First-principles data

Compound, Case, Functional, Remark, Result
"La2O3(0001) (hexagonal phase, clean surface)", "N atom (in C2H6N; bonded to 2 C, and to 2 La of the surface) of the adsorbed product of the step SiMe3(NMe2) → SiMe3* + NMe2*, adsorption density 0.83 nm⁻²", r2SCAN ΔSCF on r2SCAN+rVV10 geometries, "its lab check passed, but had no case like this; the product may have lower forms; a little less sure, as it converged slowly", nitrogen 1s ionisation energy referred to the adsorbate-free surface's vacuum level after calibration against a single measured line 401.61 eV
bare (111)-oriented copper surface, "N atom (bonded to 2 F, and to 2 Cu of the surface) of intact adsorbed NF2, adsorption density 1.14 nm⁻²", r2SCAN ΔSCF on r2SCAN+rVV10 geometries, "its lab check passed, but had no case like this", BE(N 1s) relative to the Fermi edge with single-line experimental calibration 400.72 eV